Simulation summary

PBEsol predicts that fluorite protactinium(IV) oxide has a unit cell dimension a of 5.392 Å. In experiments on it, a = 5.505 Å.
r²SCAN predicts that a Zn atom occupying a B lattice site in AgBC₄N₄ (P4̄3m) (1/4 substitution) has a unit cell dimension a of 5.835 Å, a mean distance between the dopant and its 4 nearest neighbours of 1.987 Å and a relative change in mean atomic volume of 4.816 %.
r²SCAN predicts that substitutional Zn on the Ga site (ZnGa) (5-fold site) in SrPtCuGa2 (P4/nmm) (x_Zn = 6.25%) has a unit cell dimension a of 4.406 Å, a unit-cell parameter c of 9.957 Å, a mean distance between the dopant and its 5 nearest neighbours of 2.501 Å and a relative change in mean atomic volume of -0.107 %.
r²SCAN predicts that NbMoPt14 (P4/mmm) has a unit cell dimension a of 5.561 Å and a unit-cell parameter c of 7.954 Å.
r²SCAN predicts that substitutional Ag on the Cu site (AgCu) in Cu2HgGeSSe3 (Cm) (1 of 8 replaced) has a unit cell dimension a of 8.116 Å, a cell length b of 8.153 Å, a unit-cell parameter c of 6.807 Å, a mean distance between the dopant and its 4 nearest neighbours of 2.582 Å and a relative change in mean atomic volume of 1.697 %.
r2SCAN+rVV10 predicts that Nb substituting for Pt (site 1 of 2) in TiSn2Pt2Se10 (P3m1) (1 in 6) has a unit cell dimension a of 3.721 Å, a unit-cell parameter c of 29.75 Å, a mean distance between the dopant and its 6 nearest neighbours of 2.647 Å and a relative change in mean atomic volume of 1.342 %.
r²SCAN predicts that S substituting for Br in Cs4Cl3Br (Pm-3m) (1 in 4) has a unit cell dimension a of 7.079 Å, a mean distance between the dopant and its 6 nearest neighbours of 3.506 Å and a relative change in mean atomic volume of -0.571 %.
r²SCAN gives substitutional Br on the Te site (BrTe) (site 1 of 2) in Y6PtTe3S2 (C2/m) (1 of 12 replaced) a unit cell dimension a of 7.193 Å, a cell length b of 12.44 Å, a unit-cell parameter c of 7.415 Å, a mean distance between the dopant and its 6 nearest neighbours of 3.165 Å and a relative change in mean atomic volume of -0.230 %.
r²SCAN predicts that substitutional Cd on the La site (CdLa) (site 2 of 2) in α-La2W2O9 (1 of 4 replaced) has a unit cell dimension a of 6.993 Å, a cell length b of 7.281 Å, a unit-cell parameter c of 7.315 Å, a mean distance between the dopant and its 9 nearest neighbours of 2.610 Å and a relative change in mean atomic volume of -0.549 %.
r²SCAN gives Te substituting for Cl in Rb2GeCl4Br2 (I4/mmm) (1 in 16) a unit cell dimension a of 7.306 Å, a unit-cell parameter c of 10.15 Å, an average distance from the impurity site to its closest neighbour of 2.611 Å and a relative change in mean atomic volume of 2.281 %.
PBEsol predicts that substitutional Li on the Cu site (LiCu) in ZrCuSi2 (P4/nmm) (1 of 8 replaced) has a unit cell dimension a of 3.674 Å, a unit-cell parameter c of 8.993 Å, a mean distance between the dopant and its 8 nearest neighbours of 2.504 Å and a relative change in mean atomic volume of 0.126 %.
r²SCAN gives substitutional As on the S site (AsS) in CuAlSSe (Cc) (1 of 10 replaced) a unit cell dimension a of 7.725 Å, a cell length b of 7.732 Å, a unit-cell parameter c of 6.618 Å, a mean distance between the dopant and its 4 nearest neighbours of 2.360 Å and a relative change in mean atomic volume of 0.981 %.